Computed values

| formula | symmetry | case | functional | result |
|---|---|---|---|---|
| InGaAl2N4 | P-42m | neutral V_Ga, supercell of 32 atoms | DFT (r2SCAN) | net μ_spin per cell 3 μB; largest on-site spin moment 0.458 μB |
| NiGe | - | (010) slab, slab thickness of about 10 Å | DFT-PBE | near-Fermi-level density of states (DOS, window half-width ≈ 0.2 eV) 0.414 states/eV per atom |
| ordered Ba0.25Sr0.75 | Fm-3m | - | DFT-PBE | near-Fermi-level density of states (DOS, window half-width ≈ 0.4 eV) 1.374 states/eV per atom; VRH shear modulus G 3.85 GPa; Young's modulus (Voigt–Reuss–Hill average) 10.30 GPa; mixing energy relative to Sr and Ba in the Im-3m structure -2.488 meV/atom; Poisson's ratio (Hill) 0.337 |
| Ag2S | Cmcm | (1 0 0)-oriented surface, 9.3 Å thick | DFT-PBEsol | mean NN distance 2.410 Å; distance between the top and bottom atomic planes of the slab 7.950 Å; minimum nearest-neighbour distance 2.347 Å |
| ZrMoN2 | P-6m2 | - | DFT-PBEsol | elastic stiffness coefficient c13 177.3 GPa; elastic stiffness coefficient c33 617.0 GPa; elastic stiffness coefficient c44 175.7 GPa |
| InGaSe3 | R3m | nanosheet, 3L | PBE+D3(BJ) | energy of cleavage 0.45 J/m^2 |
| rutile-type RuO2 | - | neutral V_O, 24-atom supercell, O-rich conditions | SevenNet-0 (machine-learned potential) | defect formation enthalpy ΔH_f 3.17 eV |
| ilmenite NaBiO3 | R-3 | (11-20)-oriented surface, 11.2 Å thick | DFT-PBEsol | EA 5.99 eV |